Crystal	Symmetry	System	Theory	Remark	Result
zinc-blende InAs	F-43m	Ga on In's site, neutral, 1e20 defects/cm³, 300 K, relaxation-time approximation	HSE06 (partly with r²SCAN force constants) + T-matrix and Boltzmann transport	the same calculation in r2SCAN missed its lab check	phonon frequency at 50% thermal conductivity accumulation 1.1 THz; mean free path below which phonons carry 50% of the heat 450 nm
ferroelectric Pca2_1 Hf0.5Zr0.5O2(001) film sandwiched between Ti-terminated TiN(111) electrodes under short-circuit conditions	-	8 cation planes thick, ordered alloy, rock-salt TiN strained to fit the film, abrupt single-domain model, polarization counted from cubic fluorite, with 1/2 O removed for each outermost cation at its top interface, polarized away from the top interface	PBEsol on r²SCAN+rVV10 geometries	not checked against measurements; the film became distorted at an interface; the reference film became distorted at an interface; includes any change in the interface's reconstruction	uncorrected reaction energy for oxygen loss from the stoichiometric interface, referred to O2 at 0 K 5.29 eV per O removed
the reaction SiICH3* → CH3* + SiI* on Si-terminated tetragonal MoSi2(112)	-	-	RPBE//rev-vdW-DF2	not checked against measurements; the surface itself rearranges	ΔE_rxn (species adsorbed separately) -0.29 eV
AlCl2⁻ + PH3 channel of dissociative attachment to AlCl2(PH3) in the gas phase	-	-	ωB97M-V//ωB97X-D3(BJ)	not checked against measurements	thermochemical threshold E_th(0 K) -1.97 eV
bare Ru(0001) substrate	-	ordered monolayer of the phosphonic acid C8H19O3P (R-PO(OH)2 → RPO3* + H2, R = octyl), Γ = 4.54 molecules nm⁻², 2/cell	r²SCAN+rVV10 on rev-vdW-DF2 geometries	this kind of calculation missed its lab check; such changes were mostly too negative	change in work function after coating (Δφ) -1.08 eV
free-standing HfO2 slab (parent phase: tetragonal P42/nmc, orientation: (100), cation layers: 8)	-	indices for (a, b, c) = (3.6, 3.6, 5.2) Å, 3 HCl(ads) per 37 Å² on each side	r²SCAN+rVV10	not checked against measurements	cation-plane spacing d(1–2), numbered from the outermost plane, mean of top and bottom 1.583 angstrom; cation-plane spacing d(2–3), numbered from the outermost plane, mean of top and bottom 1.903 angstrom; cation-plane spacing d(3–4), numbered from the outermost plane, mean of top and bottom 1.744 angstrom; cation-plane spacing d(4–5), numbered from the outermost plane, mean of top and bottom 1.808 angstrom
surface reaction H2O(ads) + Cl(ads) → HCl(ads) + OH(ads) on Co/Si-terminated CoSi2(110)	-	-	r²SCAN+rVV10//rev-vdW-DF2	the same calculation in rev-vdW-DF2 missed its lab check	activation energy relative to the separately adsorbed reactants 0.46 eV
otherwise clean GaN(11-20) surface	-	reaction H2(g) + Cl* → H* + HCl(g) (exchange with a surface group; the molecule's H atom bonds to the surface group's Cl atom, and the rest of the molecule stays on the surface) at a surface Ga atom, with an H-terminated N neighbour, 1.14 nm² supercell	ωB97M-V//r²SCAN+rVV10	not checked against measurements	pre-reaction adsorption energy, negative when bound -0.21 eV; energy change on going from the separated reactants to the separated products 1.16 eV; E(adsorbed products) − E(separated reactants), before desorption 0.57 eV; desorption energy E_des (gaseous product) 0.59 eV
gas-phase reaction YMeCl2 → YCl2 + Me	-	-	PBE0-D3(BJ)	-	Y-C bond length to the leaving ligand in the reactant 2.310 angstrom; total bond order to the leaving ligand (Wiberg-Mayer analysis) 0.81; relaxed stretching force constant of the bond being broken 155 N/m; sum of Bader atomic charges over the leaving ligand in the reactant -0.64 e; electronic dissociation energy with fragments kept at their geometries in the reactant 326 kJ mol⁻¹
full-Heusler YPd2Sn	-	r2SCAN lattice parameters and atomic positions	DFT-r2SCAN	the lattice has imaginary phonons at 295 K in one or more functionals	G/A (ballistic) across (001) 0.506 ×10¹⁵ S/m²; G/A (ballistic) across (110) 0.527 ×10¹⁵ S/m²; G/A (ballistic) across (111) 0.539 ×10¹⁵ S/m²
the transition state of the gas-phase reaction Ru(C2H5)Cp(CO)2 + SiH3OH → Ru(OSiH3)Cp(CO)2 + C2H6	-	singlet path; second reactant: a molecular model of a lone silanol, in its smallest model; surface modeled: silica	ωB97X-D3(BJ)	-	d(Ru–C) of the breaking bond 2.39 angstrom; Mayer bond order of the scissile ruthenium–carbon bond 0.55; d(H–O) of the breaking bond 1.14 angstrom; Mayer bond order of the scissile hydrogen–oxygen bond 0.49; Ru···O separation in the nascent bond 2.17 angstrom; Mayer bond order of the forming Ru-O bond 0.37
MgO	Fm-3m	As on O's site, neutral, 1 unpaired electron	DFT-r2SCAN	-	As displacement from the ideal lattice site 0.00 angstrom
gas-phase ion-pair formation e⁻ + MoO2Cl(OtBu) → MoO2Cl⁻ + OtBu⁺ (rearranged) + e⁻	-	-	PBE0-D3(BJ)//ωB97X-D3(BJ)	not checked against measurements; a ground state's spin is unsure	thermochemical threshold E_th(0 K) 7.71 eV
*CH3CH2CH3 → *CH3CH2CH2 + *H on the Hf/N-terminated HfN(100) facet	-	-	harmonic transition-state theory on RPBE//rev-vdW-DF2	the program warned about an electronic state	log10 of the backward rate constant in site⁻¹ s⁻¹ at 300 °C and unit coverages -1.7; reactive sticking coefficient at 300 °C (log10) -17.8
elementary step CH2CHCHCH2* + O* → CH2CHCHCH* + OH* on Rh(111)	-	-	harmonic transition-state theory on r²SCAN+rVV10//rev-vdW-DF2	the same calculation in rev-vdW-DF2 missed its lab check on barriers; the slab's lower magnetic state isn't used	log10(k_f/s⁻¹) at 200 °C, per site at unit coverages -0.6; log10(k_f/s⁻¹) at 300 °C, per site at unit coverages 1.8; log10(k_f/s⁻¹) at 400 °C, per site at unit coverages 3.5; log10 of the backward rate constant in site⁻¹ s⁻¹ at 300 °C and unit coverages 2.7
glassy Ga2O3	-	O atom (neighbours Ga at 1.87 Å (which has 4 O), Ga at 1.91 Å (4 O), Ga at 1.94 Å (4 O); 2.06 Å from the defect) at an O vacancy (charge +2; the missing O was bonded to 3 Ga; nearest metals Ga at 1.9 Å, Ga at 2.0 Å, Ga at 2.1 Å, Ga at 2.7 Å and Ga at 2.9 Å), 1 eV broadening, energies calibrated against the measured ZnO peak	r²SCAN with half a core hole	such values missed their lab check; a learned potential made the glass	O K-edge XANES onset energy at σ = 0.25 Mb 532.89 eV; O K-edge absorption centroid position in the 528–548 eV window 539.11 eV; X-ray absorption peak energy E_p (O K edge, 1st of 3 peaks) 535.0 eV; O K-edge XAS peak position (peak 2 of 3) 537.5 eV; O K-edge absorption peak energy (3rd of 3 peaks) 547.1 eV